First-principles data

Calculations on PbSi$_{7}$N$_{10}$ in Pc, monoclinic with the study of doping limits (r2SCAN, against HSE06's band edges) yield an n-type doping limit below the conduction band minimum of 0.90 eV.